{"compound": "HfO2 with the monoclinic P21/c structure and dual cation substitution by Y (12.5%) and Ta (12.5%)", "system": "relaxed lattice parameters and positions (zero stress), one Hf24Y4Ta4O64 SQS, no configurational averaging", "method": "DFT (r2SCAN)", "average clamped static dielectric constant": 18.8, "smallest principal static relative permittivity, strain-clamped": 15.3, "intermediate principal static dielectric constant at constant strain": 19.5, "largest principal static ε_r at constant strain": 21.6}
{"compound": "P21/c HfO2 with 6.25% of the cations replaced by Y, charge-balanced by O vacancies at 1.56% site concentration", "system": "+1% biaxial strain relative to the polar phase's (001) plane, lowest-energy orientation for this phase, one Hf30Y2O63 SQS cell", "method": "DFT-PBEsol", "remark": "not checked against measurements", "average clamped static dielectric constant": 18.7, "static relative permittivity perpendicular to the film plane, strain held fixed, long axis along the normal and twofold axis lying in the plane": 15.7, "direction-averaged optical permittivity": 4.90, "smallest principal static relative permittivity, strain-clamped": 15.4, "intermediate principal static dielectric constant at constant strain": 20.2, "largest principal static ε_r at constant strain": 20.5}
{"compound": "Hf0.5Zr0.5O2 with the tetragonal P42/nmc structure", "system": "-2% biaxial strain relative to the polar phase's (111) plane, lowest-energy orientation for this phase, one Hf16Zr16O64 SQS cell", "method": "DFT-PBEsol", "remark": "the same calculation in r2SCAN+rVV10 missed its lab check; the tetragonal cell is distorted, and is tetragonal only on average", "average clamped static dielectric constant": 23.8, "static permittivity normal to the film at fixed strain, with its fourfold axis at about 55° to the film's normal": 19.4, "smallest principal static relative permittivity, strain-clamped": 17.1, "intermediate principal static dielectric constant at constant strain": 22.5, "largest principal static ε_r at constant strain": 31.7}
{"compound": "Y,Ce-codoped polar orthorhombic (Pca2_1) HfO2 with Y on 12.5% and Ce on 6.25% of the cation sites and compensating vacancies on 3.12% of the O sites", "system": "relaxed lattice parameters and positions (zero stress), one Hf26Y4Ce2O62 SQS, no configurational averaging", "method": "hybrid DFT (HSE06)", "remark": "the polar phase is strongly distorted", "average clamped static dielectric constant": 26.3, "clamped static relative permittivity along a (long axis)": 20.9, "static dielectric tensor component ε_22 at constant strain": 25.8, "κ along the polar axis c (static, fixed strain)": 32.3}
{"compound": "monoclinic Hf0.5Zr0.5O2, space group P21/c, with Ce substituted on 6.25% of the cation sublattice", "system": "relaxed lattice parameters and positions (zero stress), one Hf15Zr15Ce2O64 SQS, no configurational averaging", "method": "r2SCAN+rVV10", "average clamped static dielectric constant": 19.4, "smallest principal static relative permittivity, strain-clamped": 16.1, "intermediate principal static dielectric constant at constant strain": 20.2, "largest principal static ε_r at constant strain": 21.9}
{"compound": "Al-doped tetragonal (P42/nmc) Hf0.75Zr0.25O2 with Al on 12.5% of cation sites and compensating vacancies on 3.12% of O sites", "system": "relaxed lattice parameters and positions (zero stress), one Hf21Zr7Al4O62 SQS, no configurational averaging", "method": "r2SCAN+rVV10", "remark": "this method missed its lab check; the tetragonal cell is distorted, and is tetragonal only on average", "average clamped static dielectric constant": 39.9, "smallest principal static relative permittivity, strain-clamped": 18.3, "intermediate principal static dielectric constant at constant strain": 26.0, "largest principal static ε_r at constant strain": 75.5}
{"compound": "Hf0.5Zr0.5O2 (polar orthorhombic, No. 29) doped with Al and Nb on 12.5% and 12.5% of the cation sites respectively", "system": "relaxed lattice parameters and positions (zero stress), one Hf12Zr12Al4Nb4O64 SQS, no configurational averaging", "method": "r2SCAN+rVV10", "average clamped static dielectric constant": 25.9, "clamped static relative permittivity along a (long axis)": 19.6, "static dielectric tensor component ε_22 at constant strain": 28.3, "κ along the polar axis c (static, fixed strain)": 29.7}
{"compound": "polar orthorhombic (Pca21) Hf0.25Zr0.75O2 with Ge on 3.12% of the cation sites", "system": "stress-free, one quasi-random Zr24Hf7GeO64 cell", "method": "DFT (LDA)", "average clamped static dielectric constant": 24.0, "clamped static relative permittivity along a (long axis)": 20.5, "static dielectric tensor component ε_22 at constant strain": 26.2, "κ along the polar axis c (static, fixed strain)": 25.3}
{"compound": "perovskite SrTiO3 with 1 In for Ti and 1 F for O in 8 formula units", "system": "lowest arrangement found, stress-free, space group P1, pseudocubic axes a ≤ b ≤ c, single domain at 0 K and fixed strain", "method": "DFT (LDA)", "remark": "the same calculation in r2SCAN+rVV10 missed its lab check; the cell is polar, so this may be a frozen ferroelectric's response; omits the quantum motion that keeps real SrTiO3 non-polar", "directionally averaged static relative permittivity ε_r": 122, "static dielectric constant along a": 119, "static κ along the b axis": 155, "c-axis static dielectric constant": 91.3}
{"compound": "ferroelectric Pca21-phase ZrO2 with uncompensated V_O (3.12% of O sites)", "system": "(001) epilayer, biaxial strain ε_∥ = 0%, cell contents Zr32O62", "method": "DFT (LDA)", "remark": "not checked against measurements", "average clamped static dielectric constant": 24.5, "out-of-plane static dielectric constant at fixed strain": 25.3, "direction-averaged optical permittivity": 6.09, "clamped static relative permittivity along a (long axis)": 21.8, "static dielectric tensor component ε_22 at constant strain": 26.5, "κ along the polar axis c (static, fixed strain)": 25.3}
{"compound": "perovskite SrHfO3:Mg,La (1 Mg_Hf + 2 La_Sr per 8 f.u.)", "system": "lowest-energy configuration found, zero stress, space group P1, pseudocubic axes a ≤ b ≤ c, single-domain response at 0 K and constant strain", "method": "DFT-PBEsol", "remark": "the same calculation in r2SCAN+rVV10 missed its lab check", "directionally averaged static relative permittivity ε_r": 28.5, "static dielectric constant along a": 29.1, "static κ along the b axis": 28.2, "c-axis static dielectric constant": 28.3}
{"compound": "Al-doped tetragonal (P42/nmc) Hf0.5Zr0.5O2 with Al on 6.25% of cation sites and compensating vacancies on 1.56% of O sites", "system": "0% biaxial strain relative to the polar phase's (001) plane, lowest-energy orientation for this phase, one Hf15Zr15Al2O63 SQS cell", "method": "DFT (r2SCAN)", "remark": "the same calculation in r2SCAN+rVV10 missed its lab check; the tetragonal cell is distorted, and is tetragonal only on average; functionals disagree widely", "average clamped static dielectric constant": 27.4, "static ε_zz at fixed strain, z along the film normal and the fourfold axis normal to z": 33.8, "smallest principal static relative permittivity, strain-clamped": 18.0, "intermediate principal static dielectric constant at constant strain": 29.7, "largest principal static ε_r at constant strain": 34.6}
{"compound": "P42/nmc tetragonal ZrO2:(Y,F), Y on 12.5% of cation sites, F on 6.25% of anion sites", "system": "relaxed lattice parameters and positions (zero stress), one Zr28Y4O60F4 SQS, no configurational averaging", "method": "DFT (LDA)", "remark": "the same calculation in r2SCAN+rVV10 missed its lab check", "average clamped static dielectric constant": 39.3, "smallest principal static relative permittivity, strain-clamped": 22.2, "intermediate principal static dielectric constant at constant strain": 45.3, "largest principal static ε_r at constant strain": 50.4}
{"compound": "ZrO2 (polar orthorhombic, No. 29) doped with Gd and Nb on 6.25% and 6.25% of the cation sites respectively", "system": "relaxed lattice parameters and positions (zero stress), one Zr28Gd2Nb2O64 SQS, no configurational averaging", "method": "DFT (LDA)", "average clamped static dielectric constant": 25.6, "clamped static relative permittivity along a (long axis)": 22.1, "static dielectric tensor component ε_22 at constant strain": 28.1, "κ along the polar axis c (static, fixed strain)": 26.7}
{"compound": "a (001) superlattice of anatase TiO2 and SnO2", "system": "1 and 1 cation planes in turn, stress-free, space group I-4m2, the ideal anatase cell's axes a ≤ b, single domain at 0 K and fixed strain", "method": "DFT-PBEsol", "remark": "the same calculation in r2SCAN+rVV10 missed its lab check", "directionally averaged static relative permittivity ε_r": 51.7, "out-of-plane static relative permittivity": 13.7, "static dielectric constant along a": 70.7, "static κ along the b axis": 70.7, "c-axis static dielectric constant": 13.7}
{"compound": "polar orthorhombic (Pca21) HfO2 with Sc on 6.25% of the cation sites and compensating vacancies on 1.56% of the O sites", "system": "(001) film at +2% biaxial strain, one quasi-random Hf30Sc2O63 cell", "method": "r2SCAN+rVV10", "remark": "not checked against measurements", "average clamped static dielectric constant": 23.0, "out-of-plane static dielectric constant at fixed strain": 23.5, "direction-averaged optical permittivity": 4.68, "clamped static relative permittivity along a (long axis)": 19.9, "static dielectric tensor component ε_22 at constant strain": 25.6, "κ along the polar axis c (static, fixed strain)": 23.5}
{"compound": "Nd-doped tetragonal (P42/nmc) ZrO2 with Nd on 18.8% of cation sites and compensating vacancies on 4.69% of O sites", "system": "relaxed lattice parameters and positions (zero stress), one Zr26Nd6O61 SQS, no configurational averaging", "method": "r2SCAN+rVV10", "remark": "this method missed its lab check; the tetragonal cell is distorted, and is tetragonal only on average; nearer to cubic than to tetragonal", "average clamped static dielectric constant": 33.4, "smallest principal static relative permittivity, strain-clamped": 28.2, "intermediate principal static dielectric constant at constant strain": 32.5, "largest principal static ε_r at constant strain": 39.5}
{"compound": "polar Pca2₁ phase of ZrO2 with 12.5 cat.% Fe and compensating vacancies on 3.12% of O sites", "system": "relaxed lattice parameters and positions (zero stress), one Zr28Fe4O62 SQS, no configurational averaging", "method": "DFT (r2SCAN)", "remark": "the polar phase is strongly distorted", "average clamped static dielectric constant": 28.2, "clamped static relative permittivity along a (long axis)": 22.0, "static dielectric tensor component ε_22 at constant strain": 28.8, "κ along the polar axis c (static, fixed strain)": 33.7}
{"compound": "rutile TiO2 with 2 Zn_Ti and 2 V_O per 8-f.u. cell", "system": "configuration: lowest energy found, geometry: stress-free, space group: P1, axes: ideal rutile with a ≤ b, single domain, 0 K, fixed strain", "method": "DFT-PBEsol", "remark": "the same calculation in r2SCAN+rVV10 missed its lab check; the rutile cell is probably only metastable; the cell is polar, so this may be a frozen ferroelectric's response; undoped rutile TiO2 comes out much too soft", "directionally averaged static relative permittivity ε_r": 33.2, "static dielectric constant along a": 37.1, "static κ along the b axis": 36.7, "c-axis static dielectric constant": 25.7}
{"compound": "polar orthorhombic (Pca21) Hf0.5Zr0.5O2 with Sr on 6.25% of the cation sites and compensating vacancies on 3.12% of the O sites", "system": "(111) film at +2% biaxial strain, one quasi-random Hf15Zr15Sr2O62 cell", "method": "DFT-PBEsol", "remark": "not checked against measurements; the polar phase is strongly distorted; linear only in small fields; the atoms moved further after the cell was relaxed, which leaves some stress", "average clamped static dielectric constant": 31.1, "out-of-plane static dielectric constant at fixed strain": 30.8, "clamped static relative permittivity along a (long axis)": 24.6, "static dielectric tensor component ε_22 at constant strain": 30.1, "κ along the polar axis c (static, fixed strain)": 38.5}
{"compound": "V,N-codoped monoclinic Hf0.5Zr0.5O2 (P21/c) with V on 12.5% of cation sites and N on 6.25% of anion sites", "system": "relaxed lattice parameters and positions (zero stress), one Hf14Zr14V4O60N4 SQS, no configurational averaging", "method": "DFT-PBEsol", "average clamped static dielectric constant": 22.6, "smallest principal static relative permittivity, strain-clamped": 17.3, "intermediate principal static dielectric constant at constant strain": 23.4, "largest principal static ε_r at constant strain": 27.0}
{"compound": "P21/c HfO2 with 3.12% of the cations replaced by Mg, charge-balanced by O vacancies at 1.56% site concentration", "system": "-3% biaxial strain relative to the polar phase's (111) plane, lowest-energy orientation for this phase, one Hf31MgO63 SQS cell", "method": "DFT-PBEsol", "remark": "not checked against measurements; the monoclinic phase is strongly distorted", "average clamped static dielectric constant": 20.1, "static permittivity normal to the film at fixed strain, with its long axis at about 55° to the film's normal, its twofold axis at about 55° to the film's normal and the normal within its acute angle": 19.9, "direction-averaged optical permittivity": 4.89, "smallest principal static relative permittivity, strain-clamped": 15.7, "intermediate principal static dielectric constant at constant strain": 19.5, "largest principal static ε_r at constant strain": 25.2}
{"compound": "ZrO2 with the tetragonal P42/nmc structure", "system": "polar-phase (001) in-plane lattice, ε_∥ = 0%, this phase in its lowest-energy epitaxial orientation", "method": "DFT-PBEsol", "remark": "the same calculation in r2SCAN+rVV10 missed its lab check", "average clamped static dielectric constant": 56.8, "static ε_zz at fixed strain, z along the film normal and the fourfold axis normal to z": 76.4, "smallest principal static relative permittivity, strain-clamped": 19.0, "intermediate principal static dielectric constant at constant strain": 74.9, "largest principal static ε_r at constant strain": 76.4}
{"compound": "Ga-doped rutile TiO2 with 2 Ga replacing Ti and 1 O vacancy per 8 formula units", "system": "most stable arrangement found, (110)-oriented film, +2% in-plane biaxial strain, P1 symmetry, axes of the ideal rutile cell, a ≤ b, monodomain, clamped-cell response at 0 K", "method": "DFT-PBEsol", "remark": "the same calculation in r2SCAN+rVV10 missed its lab check; for one orientation of the dopants; the cell is polar, so this may be a frozen ferroelectric's response; undoped rutile TiO2 comes out much too soft", "directionally averaged static relative permittivity ε_r": 59.1, "static dielectric constant perpendicular to the film": 59.5, "static dielectric constant along a": 44.1, "static κ along the b axis": 60.9, "c-axis static dielectric constant": 72.2}
{"compound": "HfO2 with the tetragonal P42/nmc structure", "system": "polar-phase (011) in-plane lattice, ε_∥ = +2%, this phase in its lowest-energy epitaxial orientation", "method": "r2SCAN+rVV10", "remark": "this method missed its lab check; the tetragonal cell is distorted, and is tetragonal only on average", "average clamped static dielectric constant": 28.3, "static ε_zz at fixed strain, z along the film normal and the fourfold axis normal to z": 35.7, "smallest principal static relative permittivity, strain-clamped": 17.4, "intermediate principal static dielectric constant at constant strain": 31.9, "largest principal static ε_r at constant strain": 35.7}
{"compound": "CaZrO3 crystallized in a perovskite lattice", "system": "monodomain P21/m phase under +2% (001) epitaxial strain, pseudocubic axes chosen so that a ≤ b, 0 K, lattice vectors fixed", "method": "r2SCAN+rVV10 with PBEsol's Born charges and ε∞", "remark": "not checked against measurements", "directionally averaged static relative permittivity ε_r": 56.2, "static dielectric constant perpendicular to the film": 26.5, "static dielectric constant along a": 43.2, "static κ along the b axis": 98.9, "c-axis static dielectric constant": 26.5}
{"compound": "polar orthorhombic (Pca21) ZrO2 with Ce on 6.25% of the cation sites", "system": "(001) film at -2% biaxial strain, one quasi-random Zr30Ce2O64 cell", "method": "r2SCAN+rVV10", "remark": "not checked against measurements", "average clamped static dielectric constant": 24.7, "out-of-plane static dielectric constant at fixed strain": 28.0, "direction-averaged optical permittivity": 5.19, "clamped static relative permittivity along a (long axis)": 21.0, "static dielectric tensor component ε_22 at constant strain": 25.3, "κ along the polar axis c (static, fixed strain)": 28.0}
{"compound": "Ga-doped tetragonal (P42/nmc) ZrO2 with Ga on 12.5% of cation sites and compensating vacancies on 3.12% of O sites", "system": "0% biaxial strain relative to the polar phase's (001) plane, lowest-energy orientation for this phase, one Zr28Ga4O62 SQS cell", "method": "DFT (r2SCAN)", "remark": "the same calculation in r2SCAN+rVV10 missed its lab check; the tetragonal cell is distorted, and is tetragonal only on average", "average clamped static dielectric constant": 30.5, "static ε_zz at fixed strain, z along the film normal and the fourfold axis normal to z": 35.5, "smallest principal static relative permittivity, strain-clamped": 21.8, "intermediate principal static dielectric constant at constant strain": 32.9, "largest principal static ε_r at constant strain": 36.7}
{"compound": "polar orthorhombic (Pca21) Hf0.5Zr0.5O2 with Y on 6.25% of the cation sites and compensating vacancies on 1.56% of the O sites", "system": "(111) film at +1% biaxial strain, one quasi-random Hf15Zr15Y2O63 cell", "method": "DFT-PBEsol", "remark": "not checked against measurements", "average clamped static dielectric constant": 25.5, "out-of-plane static dielectric constant at fixed strain": 24.5, "direction-averaged optical permittivity": 5.24, "clamped static relative permittivity along a (long axis)": 21.8, "static dielectric tensor component ε_22 at constant strain": 27.3, "κ along the polar axis c (static, fixed strain)": 27.4}
{"compound": "TiO2 (structure type: anatase)", "system": "(112)-oriented film under +3% biaxial strain, space group C2/c, axes of the ideal anatase cell with a ≤ b, single domain, 0 K, constant strain", "method": "DFT (LDA)", "remark": "the same calculation in r2SCAN+rVV10 missed its lab check", "directionally averaged static relative permittivity ε_r": 50.3, "static dielectric constant perpendicular to the film": 43.3, "static dielectric constant along a": 60.4, "static κ along the b axis": 60.4, "c-axis static dielectric constant": 30.0}
{"compound": "monoclinic (P21/c) ZrO2 with Ca on 3.12% of the cation sites and Nb on 6.25% of the cation sites", "system": "stress-free, one quasi-random Zr29Nb2CaO64 cell", "method": "r2SCAN+rVV10", "average clamped static dielectric constant": 20.7, "smallest principal static relative permittivity, strain-clamped": 16.5, "intermediate principal static dielectric constant at constant strain": 21.9, "largest principal static ε_r at constant strain": 23.7}
{"compound": "monoclinic (P21/c) ZrO2 with Sc on 3.12% of the cation sites and V on 3.12% of the cation sites", "system": "stress-free, one quasi-random Zr30ScVO64 cell", "method": "DFT (LDA)", "average clamped static dielectric constant": 20.7, "smallest principal static relative permittivity, strain-clamped": 16.5, "intermediate principal static dielectric constant at constant strain": 21.9, "largest principal static ε_r at constant strain": 23.9}